Calculations on Cl₃K₂Na in P3̄m1 (P3m1 ordering, 17% unlike pairs) with DFT-PBE yield an energy relative to the P-3m1 order with 33% unlike pairs of -0.103 meV/atom.

With DFT (LDA), we obtain for AlN₃Sc₂ in P3̄m1 (P3m1 ordering, 17% unlike pairs) (remark: doubtful: it includes the strain energy of another functional's geometry) an energy relative to the P-3m1 order with 33% unlike pairs of 5.302 meV/atom.